First-principles data

| Crystal | Symmetry | Case | Theory | Remark | DOS near EF (about ±0.4 eV) [states/eV per atom] | Degree of spin polarisation around EF [%] | Maximum site-projected spin moment [μB] | Energy relative to the unstrained structure [meV per atom] | Mean biaxial stress (tension positive) [GPa] |
|---|---|---|---|---|---|---|---|---|---|
| VRuNb2O8 | Immm | +2% biaxial strain in the (001) plane, other dimensions held | PBEsol | doubtful | 0.528 | 61.40 | 1.237 | 15.84 | 11.61 |